[transition-state theory on RPBE//r2SCAN+rVV10] Co(0001) with 1.2 Cl per nm² on its terrace, etch step *Co + *Cl → CoCl(g) (the Co is an adatom, and takes Cl from the terrace), 0.84 nm² cell (remark: not checked against measurements; the products lie above the transition state): log10 of the rate constant for crossing the barrier (in s⁻¹) at 25 °C = 8.2, log10 of the rate constant for crossing the barrier (in s⁻¹) at 250 °C = 10.2, log10 of the rate constant for crossing the barrier (in s⁻¹) at 600 °C = 11.3
[DD-PBE0] interstitial H in amorphous Ga-Zn oxide (Ga:Zn = 5:1), 174-atom sample no. 2, Fermi level at the conduction band minimum, against ½H2 (remark: a learned potential made the glass; the activation energy is too high, to judge by measurements): sum of the lowest formation energy and the long-range migration barrier, charge +1 = 1.45 eV
[DFT-r2SCAN] wurtzite-type GaN with magnesium substituted on 12.5% and molybdenum on 4.17% of the cation sites, zero stress, one Ga40Mg6Mo2N48 special quasirandom structure (SQS), single-domain (remark: not checked against measurements): e33 = 0.90 C/m2, e31 = -0.39 C/m2, e15 = -0.23 C/m2, e31,f = -0.65 C/m2
[DFT-HSE06] monoclinic IGZO (P2/m, monoclinic), Mg_Zn-O_i associate, Ga and Zn ordered in rows, charge +1, spin 1/2, about Cs symmetry, nucleus: Ga with 5 O at 1.86 to 2.21 Å, 3.57 Å from the atom with the most spin, mean of 2 alike: ⁶⁹Ga quadrupolar coupling constant CQ = 16.1 MHz, EFG asymmetry parameter η = 0.12, site spin magnetisation (Voronoi-cell integration) = -0.001 electrons
[transition-state theory on HSE06-D3(BJ)//r2SCAN+rVV10] amorphous SiO2 with 4.1 OH per nm², carrying the product of O-H* + RuCpEt(CO)2 → O-Ru(C5H5)(CO)2* + C2H6, reaction Ru(C5H5)(CO)2* + H2 → RuH(C5H5)(CO)2* + H* (with that H on an atom that held the fragment, and then RuC7H6O2 leaves to the gas), A = 1.45 nm², P = 10 Pa (remark: not checked against measurements; one patch of a glass that a learned potential made; the precursor's own reaction is doubtful; the slab has a lower form): Arrhenius activation energy of the reaction from the adsorbed state at 250 °C = 1.19 eV, log10 of the forward rate constant from the adsorbed state (s⁻¹) at 250 °C = 0.5, log10 of the reverse rate constant in s⁻¹ at 250 °C = -3.0, Arrhenius desorption energy E_des of the gaseous product, T = 250 °C = 0.92 eV, log10[k_des(product) (s⁻¹)] at 250 °C = 9.7, log10 of the reaction probability at 250 °C = -12.5
[HSE06 on r2SCAN geometries] indium zinc oxide (amorphous, 1 In per 1 Zn), O atom (bonded to 1 In and 2 Zn at 1.87 to 2.10 Å), quenched structure 4, no defects (remark: such values missed their lab check; a learned potential made the glass): ¹⁷O NMR quadrupolar coupling parameter C_Q = 4.40 MHz
[rev-vdW-DF2] elementary step SiH2Cl2* + * → SiH2Cl* + Cl* on NiSi2(111) with Si termination: r(Cl···Si) of the scissile bond in the transition structure = 2.25 angstrom, imaginary frequency of the transition state (magnitude, rigid slab) = 136 cm-1, net atomic Bader charges summed over the adsorbate in the transition state = -0.33 e, zero-point vibrational energy correction to the forward reaction barrier = -0.04 eV
[PBE0-D3(BJ)//ωB97X-D3(BJ)] gas-phase ion-pair formation e⁻ + VCl3(NMe2) → VCl2(NMe2)⁺ + Cl⁻ + e⁻ (remark: not checked against measurements): Eth (thermochemical, 0 K) = 7.82 eV
[transition-state theory on ωB97M-V//r2SCAN+rVV10] non-crystalline TiO2 with 4.1 surface OH groups per square nanometer, reaction TiCl4 → TiCl3* + Cl*, A = 1.46 nm², P = 10 Pa (remark: r2SCAN+rVV10 missed its lab check on sticking probabilities; one patch of a glass that a learned potential made; the adsorbed molecule has a nearly broken bond; the product can fall back, so it assumes a further step that takes 1 s; with estimated vibrations): log10(r_net / s⁻¹) per site at 150 °C, competing reactions neglected = -3.2, log10(r_net / s⁻¹) per site at 250 °C, competing reactions neglected = -2.7, log10(r_net / s⁻¹) per site at 350 °C, competing reactions neglected = -3.8, log10(r_net / s⁻¹) per site at 450 °C, competing reactions neglected = -5.1
[PBE0-D3(BJ)//ωB97X-D3(BJ)] gas-phase dissociative ionization e⁻ + Si(vinyl)F3 → Si(vinyl)F2 + F⁺ + 2 e⁻ (remark: not checked against measurements): Eth (thermochemical, 0 K) = 24.17 eV
[DFT (LDA)] sphalerite-structure AlN:(Sr,Sn) with 16.7 at.% Sr and 16.7 at.% Sn relative to all cations, zero external stress, random alloy modelled by one Al32Sr8Sn8N48 SQS (remark: not checked against measurements): unit-cell parameter a = 4.609 angstrom
[ωB97M-V/SMD//B3LYP-D4] Si-Si bond cleavage in SiH2(OH)-SiH3 (a cluster model of silicon) by F⁻ in aqueous solution, associative pathway, 3 additional explicit waters, etchant concentration 1 mol/L (remark: this method missed its lab check): free energy of activation ΔG_act (25 °C, max. rise from reactants or any prior minimum) = 48.2 kJ mol⁻¹, log₁₀(k_TST/s⁻¹) per bond (25 °C, [etchant] = 1 M) = 4.4, log k2 (Eyring, per bond, k2 in M⁻¹ s⁻¹, 25 °C, infinite dilution) = 4.4
[PBE0-D3(BJ)//ωB97X-D3(BJ)] the gas-phase ion-pair formation e⁻ + HCHO → HCO⁺ + H⁻ + e⁻ (remark: not checked against measurements): Eth (thermochemical, 0 K) = 11.43 eV
[CCSD(T)//ωB97X-D3(BJ)] the gas-phase oxidative addition PtCl2(CO)2 + SiH4 → PtH(SiH3)Cl2(CO)2 (remark: the same calculation in ωB97M-V missed its lab check on transition metals' reaction enthalpies): ΔH of reaction at 298 K = 18.7 kJ mol⁻¹
[rev-vdW-DF2] CH3COCHCOCH3 adsorbate layer on the molybdenum (321) surface, 1.11 nm² cell, acac: acetylacetonate: Φ(θ = 0.9 nm⁻²) = 4.20 eV, mean net charge per adsorbate from Bader analysis, coverage 0.9 per nm² = -1.70 e, Φ(θ = 1.8 nm⁻²) = 3.98 eV, mean net charge per adsorbate from Bader analysis, coverage 1.8 per nm² = -1.31 e, Φ(θ = 2.7 nm⁻²) = 3.28 eV, mean net charge per adsorbate from Bader analysis, coverage 2.7 per nm² = -1.31 e
[RPBE//rev-vdW-DF2] atomic Cu adsorbed on Al-terminated θ-CuAl2(001) precovered with 10.9 Al per nm², 1.46 nm² cell (remark: the same calculation in rev-vdW-DF2 missed its lab check on clean surfaces): E_f vs. bulk Cu = -0.51 eV
[PBEsol on HSE06 geometries] 4H-silicon carbide, P_Si-Va_Si associate, 4H polytype, charge -1, spin 1, on the hexagonal site of Si and the quasi-cubic site of Si, about Cs symmetry, nucleus: P with 4 C at 1.69 to 1.86 Å, part of the defect, 3.73 Å from the atom with the most spin (remark: the isotropic part lacks core polarization; in a test radical the isotropic part was over 25% off the all-electron value): A_iso(³¹P) = -2.13 MHz, ³¹P dipolar HFC A_dip (A∥ = A_iso + 2A_dip) = 0.49 MHz
[B3LYP-D4/C-PCM] second transition state for Si–N bond cleavage in Si(NH2)3-N(CH3)SiH3 (SiCN cluster model) by HF in aqueous solution, 3 further explicit waters, etchant at 1 mol/L, associative path; at this point: H transfer: Si(central)–N(leaving) bond length = 1.851 angstrom, imag. freq. (abs. value) = 465 cm-1
[rev-vdW-DF2] the reaction N2H4* → NH2NH* + H* on Rh(111) precovered with 1.3 acac per nm², 1.57 nm² cell, acac: acetylacetonate (remark: this method missed its lab check on clean surfaces' barriers): Ea from the adsorbed reactant = 0.95 eV, reverse activation energy relative to the separately adsorbed products = 1.17 eV
[optB88-vdW//rev-vdW-DF2] the reaction CH3NC(CH3)O* + O* → CH3C(O)NCH2* + OH* on Ir(111) (remark: not checked against measurements): reaction energy for separately adsorbed reactants and products = 0.27 eV
[r2SCAN (VASP)] Ge (P63/mmc), interstitial Cu at the I3 (T2) stacking fault on (0001), charge +1: Cu Bader charge (most energetically favorable site at or next to the fault plane) = 0.1 e, minimum Cu–Ge separation for the most stable site at or adjacent to the fault = 2.446 angstrom, Q_Bader(Cu), far from the fault = 0.1 e, smallest copper–germanium separation well away from the fault = 2.442 angstrom
[r2SCAN+rVV10] wurtzite Ga0.75Sc0.25N with charge-compensating vacancies on 4.17% of cation sites and 4.17% of N sites, zero stress, one Ga34Sc12N46 special quasirandom structure (SQS), single-domain (remark: not checked against measurements): e33 = 0.82 C/m2, e31 = -0.88 C/m2, e15 = -0.54 C/m2, e31,f = -1.17 C/m2
[DD-PBE0] amorphous indium zinc oxide (2:1 In:Zn) with one O replaced by N, at the oxygen site whose three bonds to indium measured 2.09, 2.09 and 2.12 Å before defect formation (remark: a learned potential made the glass; not checked against measurements, and a related check on crystals missed; a single hole may be bound too weakly; one site in one model): (0/1+) donor level below the conduction band = 0.12 eV, (0/1+) donor level above the valence band = 2.37 eV
[LAK on r2SCAN geometries] GaN:Be (P6₃mc) with [Be] = 6.1×10²⁰ cm⁻³ (1.39% of Ga sites), neutral dopants arranged periodically, fixed undoped r2SCAN cell, without spin-orbit interaction (remark: the same calculation in HSE06 missed its lab check): calculated Δ(EC − EV) of the pristine host with the same density p of jellium-compensated holes = 0.014 eV, optical band gap widening (undoped host, same hole concentration, jellium background) = 0.184 eV, optical mass m_opt with the acceptors replaced by host atoms and jellium at the same hole count = 1.49 m_e, unscreened ħω_p (undoped host, same hole concentration in jellium) = 0.750 eV
[r2SCAN+rVV10] fluorinated (0001)-oriented alpha-phase Al2O3, fluorine areal density 15.3×10¹⁴ cm⁻², ligand transfer F* + SiCl4 → Cl* + SiFCl3, which hands Cl to a top Al atom (originally bonded to 3 O and 3 F; already with 1 Cl in place of as many F), cell area 1.37 nm²: zero-point energy contribution to the activation energy from the adsorbed state = -0.02 eV, zero-point vibrational energy correction to the TS energy, with separated reactants as the zero of energy = -0.01 eV, zero-point energy correction to the pre-reaction adsorption energy = 0.01 eV
[r2SCAN+rVV10] freestanding HfO2 membrane with (010) faces and 6 cation layers, derived from the polar oIII polymorph (Pca2_1), polar axis along c, 2 O replaced by NH on each surface per 26 Å² cell (remark: not checked against measurements): interlayer separation Δz between cation planes 1 and 2 (plane 1 at the surface, two-face average) = 2.351 angstrom, interlayer separation Δz between cation planes 2 and 3 (plane 1 at the surface, two-face average) = 2.687 angstrom, interlayer separation Δz between cation planes 3 and 4 (plane 1 at the surface, two-face average) = 2.332 angstrom
[r2SCAN ΔSCF on r2SCAN+rVV10 geometries] (0001)-oriented β-Si3N4 with surface concentrations of 6.0 × 10¹⁴ NH2/cm² and 6.0 × 10¹⁴ NH/cm², Hf atom (in C4H12HfN2; bonded to 2 N, and to 3 N of the surface) of the adsorbed product of the step N-H* + N-Hf(NMe2)3* → (N)2Hf(NMe2)2* + HNMe2 (earlier: Hf(NMe2)4 binds at N-H and loses NMe2 as HNMe2), coverage 0.67 × 10¹⁴ cm⁻² (remark: not checked against measurements; the product may have lower forms; less sure for a transition metal in a compound): BE(Hf 4f7/2) − BE(Hf 4f7/2, Hf bonded to 4 N in gaseous Hf(NMe2)4) = -0.93 eV, initial-state part of the Hf 4f7/2 shift (relative to Hf bonded to 4 N in gaseous Hf(NMe2)4) = -0.06 eV, final-state (screening) part of the Hf 4f7/2 shift (relative to Hf bonded to 4 N in gaseous Hf(NMe2)4) = -0.87 eV
[rev-vdW-DF2] Al/Sc-terminated Al3Sc(111) with O in a subsurface interstitial position, most favorable subsurface site in the 2.15–4.3 Å depth range for the most weakly adsorbed atom at a coverage of 4.6 O atoms per nm² (4 per supercell), the rest left on the surface (remark: this method missed its lab check on pure metals): energy with respect to surface-adsorbed O = 1.47 eV
[transition-state theory with Eckart tunneling on PW6B95-D3(BJ)//ωB97X-D3(BJ)] gas-phase reaction Al(CH3CH(CH3)O)(CH3)2 + Si(OCH3)(OSiH3)3 → Al(CH3CH(CH3)O)(CH3O)(CH3) + Si(CH3)(OSiH3)3, second reactant: a molecular model of a methoxy group; surface modeled: silica (remark: not checked against measurements): log10 k at 100 °C (high-pressure limit, k in cm³ molecule⁻¹ s⁻¹) = -21.3, log10 k at 200 °C (high-pressure limit, k in cm³ molecule⁻¹ s⁻¹) = -20.8, log10 k at 300 °C (high-pressure limit, k in cm³ molecule⁻¹ s⁻¹) = -20.4, log10 k at 400 °C (high-pressure limit, k in cm³ molecule⁻¹ s⁻¹) = -20.1
[DFT-r2SCAN] interstitial H near the a-HfO2/a-InGaZn4O7 interface, depth of 1.6 Å in amorphous InGaZn4O7 from interface 2, 1 O neighbor(s) in charge state +1, 1 Hf and 2 Zn neighbor(s) in charge state -1, EF = E_VBM of a-InGaZn4O7, referenced to molecular H2 (remark: one site in one model; not checked against measurements): E_form(q = +1) = -2.33 eV
[rev-vdW-DF2] loss of one H atom from adsorbed BH2F to the W(110) surface, leaving BHF* and H* (remark: this method missed its lab check): Ea from the adsorbed reactant = 0.05 eV, TS energy vs. gas-phase reactant = -2.15 eV
[PBEsol on HSE06 geometries] monoclinic gallium oxide, W_Ga defect, charge +2, spin 1/2, on the Ga site with 6 O at a mean 2.00 Å, about Cs symmetry, nucleus: Ga with 6 O at 1.90 to 2.12 Å, 3.14 Å from the atom with the most spin, mean of 2 alike (remark: the isotropic part lacks core polarization): ⁶⁹Ga isotropic hyperfine coupling = 332 MHz, anisotropic part (A∥ − a_iso)/2 of the ⁶⁹Ga hyperfine interaction = 4.37 MHz